First-principles data

| Crystal | Space group | Case | Method | Remark | Result | measured |
|---|---|---|---|---|---|---|
| AgLiKSbSe$_2$S$_2$ | No. 5 | - | r2SCAN+rVV10 | - | volumetric mass density 4.03 g/cm³; formation energy with respect to competing phases 31 meV/atom; cohesive energy 3.22 eV atom⁻¹ | - |
| VSi$_3$ | No. 63 | - | r²SCAN | - | V/N 14.2 Å3/atom | - |
| AgCaP | No. 194 | - | GGA-PBEsol | - | magnetic moment 0.00 μB per atom | - |
| Ac$_3$O$_4$ | No. 164 | - | GGA-PBEsol | - | bulk modulus B 80 GPa | - |
| PdBeSe$_2$ | No. 131 | - | r²SCAN | - | calculated band-gap energy 0.53 eV | - |
| (010)-oriented α-WSnO$_4$ surface | - | - | r²SCAN | - | surface energy 0.34 J/m^2 | - |
| (001)-oriented Ti$_2$LaRb$_2$O$_6$F surface | No. 139 | - | r²SCAN | - | IP 3.43 eV | - |
| (20$\bar{1}$)-oriented Ga$_3$Pt$_9$Er$_2$ surface | No. 15 | - | r²SCAN | - | surface energy 1.58 J/m^2 | - |
| ordered ZrGe$_{0.5}$Si$_{0.5}$Se | No. 115 | - | r²SCAN | - | shear modulus G 72 GPa; E 175 GPa | - |
| Rb$_2$K$_2$Bi$_2$Si$_2$O$_{13}$C$_2$ | No. 5 | - | r²SCAN | - | E$_{form}$ -2.07 eV atom⁻¹ | - |
| Al$_8$AgY$_{23}$O$_{48}$ | No. 6 | - | r²SCAN | - | volumetric mass density 4.99 g/cm³; formation energy with respect to competing phases 43 meV/atom; cohesive energy 6.88 eV atom⁻¹ | - |
| NiMo2O7 | P21 | - | r2SCAN+U | - | bulk modulus B 29 GPa | - |
| SrLu2Se4 | Pnma | - | r²SCAN | - | V/N 26.8 Å3/atom | - |
| BeO | No. 160 | - | r²SCAN | - | volumetric mass density 3.03 g/cm³; formation energy with respect to competing phases -2962 meV/atom; cohesive energy 6.30 eV atom⁻¹ | BeO (P63mc): cohesive energy 280.55 kcal/mol (single crystal, atomization enthalpy at 298.15 K); BeO (α, P63mc): density 3.01 g/cm³ |
| ordered Mg$_{0.75}$Zn$_{0.25}$Se | No. 121 | - | r2SCAN+rVV10 | - | closest approach in energy of the next band to the lowest conduction band in the vicinity of the CBM 0.66 eV; effective electron mass m$_n$* in the direction of lowest mass 0.20 m_0; electron effective mass in the heaviest direction 0.21 m_0; magnitude of the exchange splitting of the conduction band edge 0.00 eV; vertical energy gap from the conduction band edge to the next band up 0.73 eV; minimum energy spacing between the highest and second-highest valence bands near the band edge 0.00 eV | - |
| (0001)-oriented ZnMg$_2$ surface | No. 194 | - | r²SCAN | - | workfunction 3.93 eV | - |
| ZnInAl4As5Te | Pmn21 | - | HSE | - | hole Fermi surface complexity factor (HSE06) 1.2; m$_h$* in the lightest direction (HSE06) 0.20 m_0; maximum effective mass of holes over all directions with the HSE06 hybrid functional 12.57 m_0; min[E$_{VB1}$(k) − E$_{VB2}$(k)] for the top two valence bands near the VBM (HSE06) 0.08 eV; assured N$_v$*K* for holes (HSE06) 1.2; assured valence-band density of states effective mass at the HSE06 level 0.54 m_0 | - |
| NiErNd | No. 63 | - | r²SCAN | - | volumetric mass density 8.34 g/cm³; formation energy with respect to competing phases 39 meV/atom; DOS at E$_F$ 0.75 per eV per atom | - |
| Ir$_6$Y$_7$ | No. 123 | - | r²SCAN | - | magnetic moment 0.00 μB per atom | - |
| Al$_6$Zn$_3$SiP$_4$Se$_8$ | No. 121 | - | derived from HSE06, and from the study of doping limits (r2SCAN, against HSE06's band edges) | - | Fermi energy range ΔE$_F$ between the two doping limits 0.90 eV | - |
| Ti9O2N4 | P-3c1 | (10-13) surface | r²SCAN | - | surface energy 2.29 J/m^2 | - |
| YSbTe | No. 129 | - | r²SCAN | - | calculated band-gap energy 0.00 eV | - |
| Ca$_2$SrO$_3$ | No. 164 | - | r²SCAN | - | total (electronic + ionic) dielectric constant 15.3 | - |
| K2Ca(HF2)4 | P4/nnc | (101) surface | r²SCAN | perhaps lowered by a distortion | surface energy 0.27 J/m^2 | - |
| (001)-oriented SrBa$_2$Ge$_2$O$_7$ surface | No. 139 | - | r²SCAN | - | ionisation energy I at the semilocal level 3.01 eV; E$_{vac}$ − E$_{CBM}$ (semilocal DFT) 0.87 eV | - |
| ReDyNa$_2$O$_6$ | No. 14 | - | PBE0 | - | volumetric mass density 6.47 g/cm³; formation energy with respect to competing phases 62 meV/atom | - |
| VTa$_2$N$_3$ | No. 189 | - | r²SCAN | - | magnetic moment 0.00 μB per atom | - |
| Co5Ir2 | C2/m | - | r²SCAN | - | V/N 12.2 Å3/atom | - |
| Pt$_2$Ni$_5$Ge | No. 71 | - | r²SCAN | - | magnetic moment 0.45 μB per atom | - |
| Ge5NbOF15 | P1 | - | r2SCAN+rVV10 | - | shear modulus G 17 GPa; E 42 GPa | - |
| tetragonal TiMg$_2$O$_4$ | - | - | GGA-PBEsol | - | calculated band-gap energy 3.53 eV | - |
| PdCu2Be3 | P-3m1 | - | r²SCAN | - | bulk modulus B 163 GPa | - |